DFT results

an isolated pair of neutral Sc and Zr atoms, lowest electronic state found, the interaction energy over the bare nuclei's repulsion
functional: scalar-relativistic r2SCAN
remark: not checked against measurements
screening function (0.6 Å apart): 0.0421
screening function (0.7 Å apart): 0.0298
screening function (0.8 Å apart): 0.0208

BuSH adsorbed on amorphous HfO2 with 6.7 OH per nm², coverage 0.84 per nm², intact
functional: rev-vdW-DF2//r2SCAN+rVV10
remark: not checked against measurements; one small patch, and a learned potential made the glass
adsorption energy (negative if bound): -0.93 eV

gaseous GaMe2(NMe3)⁺, singlet, cation of: dimethyl(trimethylamine)gallium
functional: ωB97X-D3(BJ)
Ga-C distance (center to ligand): 1.934 Å
Ga-N distance: 2.052 Å
C-Ga-C angle: 142 degrees
C-Ga-N angle: 109 degrees

a-InGaZnO4 (cooling rate 3 K/ps), O atom (bonded to 1 In, 1 Ga and 2 Zn at 1.93 to 2.26 Å), pristine, quenched model 2
functional: LAK on r2SCAN geometries
remark: such values missed their lab check; a learned potential made the glass
quadrupole coupling C_Q of ¹⁷O: 1.55 MHz

V (Im-3m), r2SCAN structure
functional: HSE06 + Boltzmann transport with a constant mean free path
remark: the same calculation in r2SCAN missed its lab check
apparent carrier density from the size of the mean Hall coefficient at 295 K: 8.94 ×10²² cm⁻³
Hall mobility at 295 K per nm of mean free path: 1.95 cm²/(V s)

Bi adatom on freestanding monolayer 1T-ZrSe2
functional: HSE06 hybrid DFT
remark: not checked against measurements
formation energy when neutral (from solid Bi): 1.83 eV

amorphous Si3N4, surface groups: 4.3 NH2/nm² + 4.3 NH/nm², reaction [C5H7O2]* + Ru(EtCp)(NC4H4) → EtCp* + [C5H7O2]Ru(NC4H4) (Ru(EtCp)(NC4H4) = (ethylcyclopentadienyl)(pyrrolyl)ruthenium) at a full inhibitor layer of acetylacetone (enol) (bound by Hacac + NH2* → C5H7O2* + NH3; 3.4 per nm²), 10 Pa gas pressure, 1.16 nm² cell
functional: transition-state theory on HSE06-D3(BJ)//r2SCAN+rVV10
remark: not checked against measurements; from a constrained structure, not a true saddle; its edge-sharing tetrahedra may be unusually reactive; one patch of a glass that a learned potential made; the slab has a lower form; with estimated vibrations
log10 of the rate constant of the reaction from the adsorbed state in s⁻¹ (250 °C): -63.7

pristine W(110), ordered monolayer of the phosphonic acid C11H25O4P (R-PO(OH)2 → RPO3H* + ½ H2, R = 11-hydroxyundecyl), grafting density 3.54 molecules/nm², 1 per simulation cell
functional: BEEF-vdW on rev-vdW-DF2 geometries
remark: this kind of calculation missed its lab check; such changes were mostly too negative
change in work function on coating: -1.85 eV

polar orthorhombic (Pca21) ZrO2 with Ga on 6.25% of the cation sites and compensating vacancies on 1.56% of the O sites, (001) film, +2% biaxial strain, one Zr30Ga2O63 SQS
functional: r2SCAN+rVV10
volume per cation site: 34.70 Å³
mean polar displacement of the anions from their fluorite sites: 0.214 Å
mean in-plane stress (positive if tensile): 7.2 GPa

amorphous 1:3:2 indium-gallium-zinc oxide, In atom (bonded to 5 O; 3.72 Å from the defect) at an O vacancy holding one H (charge -1; as H on metal; the missing O was bonded to 2 In, 1 Ga and 1 Zn; nearest metals Ga at 1.8 Å, In at 1.9 Å, Zn at 2.6 Å, In at 3.0 Å and Ga at 3.6 Å)
functional: r2SCAN meta-GGA
remark: not checked against measurements; a learned potential made the glass; it may ionize in a larger cell; metals trap two of the electrons, and in HSE06 such forms are almost never as stable as charge +1; without the cell's charged background, about 0.2 eV higher per unit of positive charge; with the core hole its sign may differ
initial-state In 1s binding-energy shift (relative to its element's mean in the defect-free film): 0.29 eV
initial-state In 1s binding-energy shift (relative to the same atom without the defect): 0.21 eV

a-SiO2 with OH coverage of 4.1 nm⁻², Mo atom (in C8H18MoN2; bonded to 2 N, and to 2 O of the surface) of the adsorbed product of the step O-H* + O-Mo(NtBu)2(NMe2)* → (O)2Mo(NtBu)2* + HNMe2 (earlier: Mo(NtBu)2(NMe2)2 binds at O-H and loses NMe2 as HNMe2), surface coverage 0.69 nm⁻²
functional: PBEsol ΔSCF on r2SCAN+rVV10 geometries
remark: its lab check passed, but had no case like this; one small patch, and a learned potential made the glass; the surface is metastable, as it has a lower form; its calibration, in a metal, may not carry over; the product may have lower forms; less sure for a transition metal in a compound
core-level Mo 3d5/2 binding energy (from the vacuum level of the adsorbate-free surface, calibrated to one measured line): 236.42 eV

gas-phase Cl-loss channel [BFCl2]⁺ → [BFCl]⁺ + Cl
functional: ωB97M-V//ωB97X-D3(BJ)
remark: not checked against measurements
dissociation energy at 0 K: 1.26 eV